Relaxed structures from a DFT study of S on Si's site at the perfect 60° dislocation in Si (Fd-3m)

They can include metastable forms and reference structures, such as a clean host or a free molecule. Learned potentials proposed many of the starting structures, and made any amorphous part.

The defect in the dipole's cell (SSi575), relaxed in r2SCAN:
576
Lattice="18.2425 -18.9558 -1.0481 21.6862 18.9558 0.6063 0 0 15.3992" pbc="T T T"
Si 23.819 -0.404 -0.2
Si 25.97 0.416 -0.227
Si 17.613 -2.759 -0.064
Si 19.833 -16.199 0.014
Si 22.116 -15.401 0.025
Si 20.031 -6.725 0.049
Si 22.239 -5.929 0.048
Si 15.466 -3.597 0.005
Si 22.078 -3.564 -0.042
Si 24.282 -2.743 -0.022
Si 15.489 -15.432 0.071
Si 15.636 -13.082 0.138
Si 22.274 -13.033 0.072
Si 17.841 -12.252 0.09
Si 24.547 -12.269 0.111
Si 17.882 -9.893 0.107
Si 24.588 -9.875 0.106
Si 20.091 -9.088 0.081
Si 13.493 -6.835 0.145
Si 26.834 -6.648 0.116
Si 15.632 -5.949 0.086
Si 29.129 -3.312 0.051
Si 11.296 -3.181 0.139
Si 13.536 -9.152 0.176
Si 26.844 -9.072 0.164
Si 29.088 -5.753 0.184
Si 11.337 -9.883 0.345
Si 31.595 -2.638 0.339
Si 10.892 -0.932 0.329
Si 32.251 -0.321 0.449
Si 9.125 -6.145 0.482
Si 38.82 -0.421 0.524
Si 34.525 0.401 0.523
Si 6.912 -6.79 0.605
Si 9.143 -3.859 0.586
Si 34.956 2.736 0.735
Si 4.998 -2.749 0.758
Si 30.801 3.84 0.897
Si 33.025 6.768 0.883
Si 5.441 -0.412 0.971
Si 7.714 0.311 1.038
Si 1.165 0.414 0.981
Si 30.811 6.124 1.004
Si 29.057 0.901 1.131
Si 8.403 2.621 1.133
Si 28.597 9.86 1.142
Si 28.648 3.149 1.331
Si 10.842 3.295 1.34
Si 10.841 5.75 1.294
Si 26.441 6.806 1.335
Si 13.086 9.078 1.311
Si 26.399 9.126 1.308
Si 17.675 5.916 1.432
Si 24.299 5.925 1.388
Si 13.091 6.648 1.356
Si 19.888 6.71 1.43
Si 19.838 9.073 1.403
Si 15.347 9.871 1.377
Si 22.05 9.876 1.377
Si 22.1 12.235 1.399
Si 15.395 12.264 1.376
Si 17.676 13.026 1.421
Si 24.307 13.063 1.352
Si 24.467 15.415 1.423
Si 15.617 2.732 1.492
Si 22.309 2.746 1.534
Si 17.826 3.551 1.51
Si 24.464 3.569 1.461
Si 17.903 15.391 1.504
Si 20.169 16.19 1.502
Si 13.969 -0.454 1.671
Si 20.534 -0.411 1.717
Si 27.187 -0.297 1.73
Si 16.106 0.393 1.658
Si 22.714 0.404 1.722
Si 18.764 -15.399 1.949
Si 18.74 -3.568 1.876
Si 25.542 -3.497 1.917
Si 14.364 -2.806 1.922
Si 20.923 -2.76 1.862
Si 27.79 -2.608 1.935
Si 16.528 -16.236 1.974
Si 18.929 -13.039 2.004
Si 21.167 -12.238 1.997
Si 21.214 -9.87 2.005
Si 16.788 -9.099 2.037
Si 23.451 -9.08 2.02
Si 16.726 -6.746 2.011
Si 23.411 -6.701 1.979
Si 18.908 -5.928 1.965
Si 25.645 -5.881 2.015
Si 12.357 -3.91 2.044
Si 14.574 -12.265 2.07
Si 14.606 -9.928 2.097
Si 27.973 -9.915 2.108
Si 30.232 -6.608 2.135
Si 12.429 -6.192 2.122
Si 32.525 -5.871 2.249
Si 10.233 -9.166 2.308
Si 32.656 -3.486 2.295
Si 31.177 0.704 2.267
Si 10.225 -6.866 2.368
Si 35.012 -2.758 2.36
Si 35.516 -0.427 2.446
Si 8.128 -2.953 2.547
Si 37.785 0.382 2.463
Si 5.866 -5.969 2.554
Si 5.945 -3.642 2.65
Si 33.958 3.611 2.676
Si 10.847 -0.899 2.774
Si 31.753 2.93 2.765
Si 34.054 5.941 2.779
Si 2.205 -0.399 2.906
Si 4.489 0.405 2.941
Si 8.57 -0.67 2.958
Si 4.96 2.743 2.997
Si 29.717 6.822 2.979
Si 29.696 9.124 3.039
Si 7.304 3.467 3.061
Si 7.421 5.859 3.092
Si 27.554 6.035 3.241
Si 9.708 6.605 3.195
Si 11.96 9.913 3.219
Si 25.312 9.926 3.228
Si 12.148 2.63 3.32
Si 14.283 5.887 3.304
Si 16.519 6.697 3.344
Si 23.192 6.722 3.312
Si 16.482 9.077 3.312
Si 23.138 9.077 3.293
Si 18.724 9.86 3.33
Si 18.778 12.228 3.343
Si 25.347 12.254 3.262
Si 21.021 13.027 3.337
Si 25.562 2.791 3.407
Si 14.392 3.503 3.381
Si 21.172 3.558 3.439
Si 27.654 3.707 3.367
Si 21.006 5.916 3.36
Si 21.223 15.386 3.411
Si 23.459 16.217 3.385
Si 12.685 0.31 3.5
Si 18.988 2.752 3.455
Si 17.213 -0.419 3.623
Si 19.377 0.404 3.612
Si 23.924 -0.391 3.67
Si 26.095 0.481 3.666
Si 15.472 -3.602 3.846
Si 22.1 -3.554 3.8
Si 17.614 -2.764 3.785
Si 24.319 -2.739 3.815
Si 19.828 -16.197 3.863
Si 15.47 -15.433 3.906
Si 22.109 -15.395 3.872
Si 22.272 -13.029 3.92
Si 17.839 -12.253 3.937
Si 20.094 -9.085 3.927
Si 20.04 -6.72 3.892
Si 15.629 -5.957 3.939
Si 22.252 -5.921 3.889
Si 11.219 -3 3.854
Si 15.629 -13.079 3.975
Si 24.545 -12.265 3.957
Si 17.883 -9.892 3.954
Si 24.589 -9.872 3.953
Si 26.844 -9.071 4.011
Si 13.504 -6.877 4.049
Si 26.834 -6.646 3.963
Si 29.085 -5.754 4.028
Si 29.084 -3.305 3.966
Si 13.537 -9.187 4.055
Si 11.333 -9.91 4.199
Si 31.517 -2.638 4.204
Si 32.068 -0.303 4.213
Si 9.135 -6.099 4.32
Si 34.414 0.409 4.333
Si 6.923 -6.762 4.448
Si 9.136 -3.8 4.412
Si 38.817 -0.431 4.374
Si 5.032 -2.75 4.625
Si 34.928 2.734 4.567
Si 33.013 6.737 4.741
Si 1.144 0.417 4.822
Si 30.804 3.774 4.775
Si 5.548 -0.424 4.861
Si 30.8 6.073 4.866
Si 7.888 0.29 4.976
Si 8.438 2.628 4.993
Si 28.6 9.884 4.987
Si 10.848 5.754 5.148
Si 26.429 6.844 5.132
Si 26.396 9.157 5.13
Si 10.858 3.304 5.199
Si 24.296 5.941 5.233
Si 13.096 6.647 5.21
Si 13.088 9.072 5.166
Si 15.345 9.868 5.229
Si 22.051 9.873 5.228
Si 15.393 12.261 5.231
Si 24.314 13.058 5.214
Si 15.606 2.733 5.34
Si 28.72 2.967 5.327
Si 24.445 3.588 5.315
Si 17.671 5.913 5.284
Si 19.886 6.706 5.283
Si 19.837 9.071 5.255
Si 22.103 12.233 5.252
Si 17.67 13.02 5.27
Si 17.844 15.385 5.329
Si 24.496 15.412 5.289
Si 20.131 16.184 5.334
Si 22.297 2.755 5.376
Si 17.822 3.545 5.361
Si 13.837 -0.5 5.494
Si 20.538 -0.411 5.545
Si 16.002 0.383 5.492
Si 22.703 0.411 5.533
Si 18.736 -3.573 5.718
Si 20.912 -2.761 5.692
Si 27.246 -0.315 5.672
Si 16.511 -16.233 5.816
Si 18.754 -15.403 5.797
Si 21.163 -12.242 5.847
Si 23.403 -6.706 5.828
Si 18.914 -5.931 5.81
Si 12.286 -3.741 5.808
Si 25.523 -3.509 5.779
Si 14.369 -2.809 5.76
Si 18.923 -13.043 5.853
Si 14.591 -12.28 5.926
Si 21.209 -9.874 5.854
Si 16.792 -9.098 5.886
Si 23.447 -9.086 5.868
Si 16.734 -6.744 5.859
Si 12.381 -6.067 5.938
Si 25.637 -5.89 5.864
Si 27.77 -2.633 5.86
Si 14.623 -9.954 5.956
Si 27.972 -9.911 5.957
Si 30.227 -6.601 5.984
Si 10.236 -9.15 6.148
Si 32.518 -5.861 6.099
Si 10.217 -6.847 6.207
Si 32.637 -3.472 6.153
Si 34.995 -2.753 6.207
Si 31.38 0.646 6.233
Si 35.47 -0.417 6.258
Si 37.76 0.385 6.292
Si 5.884 -5.963 6.41
Si 8.192 -2.952 6.422
Si 29.1 0.866 6.416
Si 5.991 -3.633 6.517
Si 34.003 3.618 6.541
Si 31.817 2.929 6.64
Si 34.071 5.944 6.634
Si 2.183 -0.396 6.73
Si 4.449 0.416 6.747
Si 4.958 2.748 6.836
Si 29.708 6.839 6.819
Si 8.773 -0.727 6.916
Si 7.303 3.481 6.899
Si 7.419 5.868 6.936
Si 29.699 9.14 6.879
Si 9.707 6.611 7.043
Si 27.578 3.873 7.138
Si 27.505 6.158 7.061
Si 23.144 9.081 7.146
Si 11.958 9.919 7.07
Si 25.329 9.903 7.088
Si 25.366 12.24 7.118
Si 12.151 2.598 7.179
Si 25.551 2.8 7.243
Si 14.389 3.493 7.236
Si 14.279 5.882 7.16
Si 21.013 5.915 7.211
Si 16.515 6.695 7.196
Si 23.199 6.728 7.165
Si 16.477 9.076 7.164
Si 18.719 9.86 7.179
Si 18.771 12.227 7.193
Si 21.014 13.024 7.185
Si 21.204 15.384 7.24
Si 23.437 16.221 7.215
Si 18.99 2.751 7.305
Si 21.176 3.555 7.293
Si 17.21 -0.416 7.439
Si 12.75 0.283 7.423
Si 19.386 0.403 7.443
Si 23.803 -0.398 7.502
Si 25.942 0.451 7.485
Si 22.05 -3.567 7.636
Si 17.611 -2.759 7.628
Si 24.242 -2.743 7.631
Si 19.831 -16.2 7.709
Si 22.114 -15.402 7.721
Si 20.027 -6.728 7.742
Si 22.234 -5.931 7.734
Si 15.465 -3.598 7.702
Si 15.486 -15.435 7.77
Si 15.634 -13.084 7.836
Si 22.273 -13.034 7.769
Si 17.839 -12.253 7.788
Si 24.546 -12.271 7.808
Si 17.88 -9.895 7.804
Si 24.585 -9.877 7.803
Si 20.089 -9.09 7.777
Si 13.492 -6.837 7.843
Si 26.826 -6.651 7.811
Si 15.631 -5.951 7.783
Si 11.298 -3.18 7.841
Si 13.534 -9.155 7.874
Si 26.841 -9.075 7.861
Si 29.078 -5.751 7.881
Si 29.088 -3.306 7.869
Si 11.335 -9.888 8.043
Si 10.894 -0.932 8.03
Si 31.559 -2.634 8.105
Si 9.126 -6.145 8.183
Si 38.814 -0.423 8.213
Si 32.24 -0.322 8.161
Si 34.518 0.398 8.229
Si 6.913 -6.789 8.306
Si 9.146 -3.859 8.289
Si 34.953 2.733 8.435
Si 4.999 -2.748 8.457
Si 30.797 3.823 8.604
Si 33.021 6.761 8.582
Si 5.442 -0.412 8.669
Si 7.715 0.311 8.737
Si 1.161 0.413 8.673
Si 30.807 6.112 8.704
Si 8.403 2.621 8.832
Si 28.597 9.86 8.842
Si 29.063 0.87 8.87
Si 28.642 3.125 9.04
Si 10.842 3.295 9.04
Si 10.841 5.75 8.994
Si 26.44 6.809 9.037
Si 13.082 9.083 9.02
Si 26.399 9.128 9.009
Si 17.675 5.916 9.131
Si 24.294 5.936 9.091
Si 13.089 6.65 9.063
Si 19.887 6.71 9.129
Si 19.837 9.073 9.102
Si 15.342 9.877 9.08
Si 22.049 9.875 9.076
Si 22.1 12.234 9.098
Si 15.385 12.273 9.087
Si 17.667 13.028 9.12
Si 24.306 13.063 9.05
Si 24.468 15.415 9.12
Si 15.618 2.731 9.192
Si 22.302 2.75 9.235
Si 17.826 3.551 9.21
Si 24.452 3.586 9.164
Si 17.864 15.396 9.167
Si 20.145 16.19 9.173
Si 13.97 -0.455 9.371
Si 20.523 -0.411 9.416
Si 27.149 -0.281 9.441
Si 16.107 0.392 9.357
Si 22.699 0.407 9.421
Si 18.765 -15.402 9.646
Si 18.732 -3.569 9.57
Si 25.395 -3.535 9.586
Si 14.369 -2.807 9.623
Si 20.91 -2.76 9.551
Si 27.561 -2.633 9.593
Si 16.533 -16.237 9.672
Si 18.927 -13.042 9.702
Si 21.163 -12.244 9.695
Si 21.203 -9.878 9.702
Si 16.788 -9.099 9.735
Si 23.437 -9.094 9.716
Si 16.726 -6.746 9.709
Si 23.379 -6.719 9.673
Si 18.907 -5.929 9.661
Si 25.604 -5.908 9.698
Si 12.361 -3.91 9.745
Si 14.575 -12.264 9.77
Si 14.606 -9.928 9.795
Si 27.966 -9.915 9.807
Si 30.223 -6.575 9.835
Si 12.431 -6.193 9.822
Si 10.234 -9.168 10.007
Si 32.526 -5.843 9.965
Si 32.697 -3.461 10.039
Si 35.027 -2.757 10.05
Si 31.194 0.686 10.003
Si 10.227 -6.867 10.067
Si 35.529 -0.423 10.148
Si 8.127 -2.952 10.247
Si 37.792 0.38 10.157
Si 5.866 -5.967 10.253
Si 5.943 -3.64 10.35
Si 33.964 3.61 10.381
Si 10.847 -0.899 10.475
Si 31.761 2.92 10.469
Si 34.056 5.94 10.478
Si 2.2 -0.399 10.6
Si 4.486 0.404 10.637
Si 8.57 -0.67 10.658
Si 4.957 2.742 10.694
Si 29.717 6.819 10.678
Si 29.696 9.123 10.738
Si 7.302 3.466 10.759
Si 7.418 5.858 10.791
Si 27.553 6.035 10.941
Si 9.707 6.604 10.894
Si 11.951 9.927 10.934
Si 25.31 9.93 10.927
Si 12.148 2.629 11.02
Si 14.284 5.886 11.004
Si 16.52 6.698 11.043
Si 23.19 6.726 11.017
Si 16.483 9.078 11.01
Si 23.137 9.08 10.995
Si 18.723 9.862 11.027
Si 18.777 12.231 11.039
Si 25.347 12.256 10.961
Si 21.019 13.029 11.033
Si 25.551 2.804 11.106
Si 14.393 3.501 11.081
Si 21.17 3.559 11.142
Si 27.651 3.707 11.068
Si 21.005 5.918 11.061
Si 21.206 15.389 11.092
Si 23.447 16.218 11.073
Si 12.687 0.309 11.2
Si 18.987 2.751 11.157
Si 17.212 -0.421 11.325
Si 19.374 0.404 11.315
Si 23.902 -0.39 11.368
Si 26.065 0.496 11.366
Si 15.477 -3.602 11.549
Si 22.06 -3.558 11.502
Si 17.62 -2.765 11.489
Si 24.263 -2.744 11.515
Si 19.827 -16.2 11.562
Si 15.499 -15.408 11.606
Si 22.106 -15.4 11.571
Si 22.265 -13.036 11.619
Si 17.848 -12.244 11.636
Si 20.094 -9.085 11.627
Si 20.032 -6.722 11.592
Si 15.631 -5.957 11.64
Si 22.241 -5.925 11.589
S 28.679 -3.435 11.571
Si 11.22 -3.001 11.554
Si 15.643 -13.062 11.675
Si 24.535 -12.278 11.657
Si 17.885 -9.887 11.654
Si 24.566 -9.892 11.652
Si 26.819 -9.104 11.711
Si 13.506 -6.877 11.749
Si 26.754 -6.693 11.662
Si 28.982 -5.863 11.733
Si 13.539 -9.187 11.754
Si 11.334 -9.911 11.899
Si 32.187 -0.282 11.933
Si 9.135 -6.1 12.019
Si 31.759 -2.568 11.998
Si 34.475 0.465 12.04
Si 6.922 -6.762 12.146
Si 9.136 -3.8 12.112
Si 38.822 -0.43 12.072
Si 5.023 -2.749 12.323
Si 34.971 2.768 12.272
Si 33.014 6.736 12.44
Si 1.146 0.417 12.52
Si 30.807 3.772 12.473
Si 5.543 -0.424 12.56
Si 30.801 6.072 12.565
Si 7.885 0.29 12.675
Si 8.436 2.628 12.693
Si 28.6 9.885 12.686
Si 10.847 5.755 12.848
Si 26.428 6.848 12.83
Si 26.395 9.159 12.828
Si 10.857 3.303 12.898
Si 24.296 5.94 12.937
Si 13.096 6.647 12.909
Si 13.091 9.076 12.865
Si 15.348 9.869 12.928
Si 22.05 9.876 12.928
Si 15.399 12.259 12.931
Si 24.312 13.06 12.912
Si 15.607 2.731 13.04
Si 28.722 2.962 13.021
Si 24.445 3.585 13.022
Si 17.672 5.913 12.983
Si 19.886 6.708 12.983
Si 19.837 9.073 12.954
Si 22.101 12.237 12.95
Si 17.676 13.022 12.968
Si 17.863 15.386 13.024
Si 24.483 15.416 12.984
Si 20.14 16.184 13.028
Si 22.297 2.754 13.078
Si 17.823 3.545 13.062
Si 13.838 -0.5 13.195
Si 20.537 -0.412 13.25
Si 16.003 0.381 13.194
Si 22.7 0.41 13.24
Si 27.263 -0.33 13.316
Si 18.74 -3.572 13.429
Si 20.917 -2.76 13.412
Si 16.521 -16.23 13.518
Si 18.76 -15.403 13.499
Si 21.162 -12.245 13.549
Si 23.382 -6.717 13.533
Si 18.917 -5.93 13.515
Si 12.288 -3.742 13.508
Si 25.457 -3.534 13.472
Si 14.371 -2.81 13.461
Si 27.676 -2.68 13.503
Si 18.924 -13.043 13.554
Si 14.596 -12.275 13.626
Si 21.203 -9.878 13.556
Si 16.795 -9.096 13.587
Si 23.439 -9.095 13.571
Si 16.735 -6.742 13.561
Si 12.382 -6.067 13.638
Si 25.61 -5.909 13.578
Si 14.625 -9.951 13.657
Si 27.971 -9.909 13.656
Si 30.231 -6.573 13.685
Si 10.237 -9.15 13.847
Si 32.542 -5.84 13.793
Si 10.217 -6.847 13.906
Si 32.794 -3.461 13.868
Si 35.089 -2.757 13.941
Si 31.408 0.656 13.921
Si 35.502 -0.408 13.96
Si 37.778 0.388 13.998
Si 5.883 -5.962 14.109
Si 8.187 -2.952 14.12
Si 29.119 0.85 14.08
Si 5.986 -3.632 14.214
Si 34.012 3.627 14.24
Si 31.824 2.937 14.34
Si 34.075 5.951 14.335
Si 2.18 -0.395 14.432
Si 4.447 0.416 14.449
Si 4.957 2.748 14.537
Si 29.708 6.84 14.516
Si 8.771 -0.727 14.615
Si 7.303 3.481 14.6
Si 7.418 5.869 14.637
Si 29.699 9.141 14.578
Si 9.708 6.611 14.744
Si 27.579 3.876 14.828
Si 27.504 6.16 14.756
Si 23.143 9.081 14.846
Si 11.959 9.93 14.758
Si 25.328 9.904 14.787
Si 25.364 12.242 14.817
Si 12.15 2.598 14.878
Si 25.566 2.776 14.936
Si 14.389 3.491 14.934
Si 14.28 5.878 14.856
Si 21.014 5.915 14.912
Si 16.516 6.693 14.895
Si 23.2 6.727 14.867
Si 16.481 9.072 14.861
Si 18.72 9.86 14.878
Si 18.776 12.227 14.892
Si 21.016 13.026 14.885
Si 21.199 15.386 14.945
Si 23.433 16.222 14.918
Si 18.992 2.751 15.007
Si 21.177 3.555 14.995
Si 17.212 -0.415 15.141
Si 12.748 0.282 15.123
Si 19.388 0.403 15.147
